First-principles data

crystal  case  functional  remark  total electron-impact ionization cross section at 70 eV [Å²]  total electron-impact ionization cross section at 100 eV [Å²]  total electron-impact ionization cross section at 200 eV [Å²]  total electron-impact ionization cross section at 500 eV [Å²]  total electron-impact ionization cross section at 1000 eV [Å²]
gaseous SiMeI3  name: triiodo(methyl)silane  binary-encounter-Bethe (BEB) theory on G0W0 levels//ωB97X-D3(BJ)  not checked against measurements  22.5  20.6  14.9  8.19  4.82
gaseous AgCl(NH3)  name: amminechlorosilver  binary-encounter-Bethe (BEB) theory on G0W0 levels//ωB97X-D3(BJ)  not checked against measurements  13.4  13.1  10.6  6.36  3.90
gaseous RuI2(CO)4  name: tetracarbonyldiiodoruthenium  binary-encounter-Bethe (BEB) theory on G0W0 levels//ωB97X-D3(BJ)  not checked against measurements  27.9  27.0  21.5  12.7  7.74
gaseous SbCl2  name: antimony dichloride  binary-encounter-Bethe (BEB) theory on G0W0 levels//ωB97X-D3(BJ)  not checked against measurements  11.6  10.8  8.05  4.49  2.66
gaseous TeCl(SH)  name: chloro(sulfanyl)tellurium  binary-encounter-Bethe (BEB) theory on G0W0 levels//ωB97X-D3(BJ)  not checked against measurements  13.1  12.1  8.89  4.91  2.90
gaseous AlMe2(NEt2)  name: (diethylamido)dimethylaluminium  binary-encounter-Bethe (BEB) theory on G0W0 levels//ωB97X-D3(BJ)  not checked against measurements  24.3  23.4  18.2  10.5  6.30
gaseous InMe3(NCMe)  name: (acetonitrile)trimethylindium  binary-encounter-Bethe (BEB) theory on G0W0 levels//ωB97X-D3(BJ)  not checked against measurements  21.9  21.3  17.0  10.1  6.14
gaseous CoOI  name: iodooxocobalt  binary-encounter-Bethe (BEB) theory on G0W0 levels//ωB97X-D3(BJ)  not checked against measurements  9.98  9.72  7.98  4.96  3.10
gaseous WO2Me  name: methyldioxotungsten  binary-encounter-Bethe (BEB) theory on G0W0 levels//ωB97X-D3(BJ)  not checked against measurements  11.0  11.0  9.06  5.50  3.38
gaseous BeS  name: beryllium monosulfide  binary-encounter-Bethe (BEB) theory on G0W0 levels//ωB97X-D3(BJ)  not checked against measurements  7.24  6.51  4.64  2.51  1.48
gaseous SiMe(OH)  name: hydroxo(methyl)silicon  binary-encounter-Bethe (BEB) theory on G0W0 levels//ωB97X-D3(BJ)  not checked against measurements  8.77  8.43  6.60  3.84  2.32
gaseous Ti(OMe)4(AsH3)  name: (arsine)tetramethoxotitanium  binary-encounter-Bethe (BEB) theory on Hartree-Fock orbitals with an ωB97M-V threshold  not checked against measurements  24.6  24.4  20.0  12.0  7.35
gaseous AlMe(NCO)  name: (isocyanato)(methyl)aluminium  binary-encounter-Bethe (BEB) theory on G0W0 levels//ωB97X-D3(BJ)  not checked against measurements  11.0  10.7  8.54  5.04  3.06
gaseous AsH2Et  name: ethylarsine  binary-encounter-Bethe (BEB) theory on G0W0 levels//ωB97X-D3(BJ)  not checked against measurements  11.1  10.5  7.93  4.49  2.68
gaseous SiH2F  name: fluorosilyl radical  binary-encounter-Bethe (BEB) theory on G0W0 levels//ωB97X-D3(BJ)  not checked against measurements  4.92  4.85  3.95  2.38  1.46
gaseous RuH2(CO)4  name: tetracarbonyldihydridoruthenium  binary-encounter-Bethe (BEB) theory on G0W0 levels//ωB97X-D3(BJ)  not checked against measurements  17.8  18.0  15.2  9.40  5.82
gaseous MoCl3(OEt)  name: trichloro(ethoxo)molybdenum  binary-encounter-Bethe (BEB) theory on G0W0 levels//ωB97X-D3(BJ)  not checked against measurements  22.5  21.9  17.3  10.1  6.13
gaseous Si(nBu)F2  name: butyldifluorosilicon  binary-encounter-Bethe (BEB) theory on G0W0 levels//ωB97X-D3(BJ)  not checked against measurements  16.0  15.9  13.1  7.87  4.82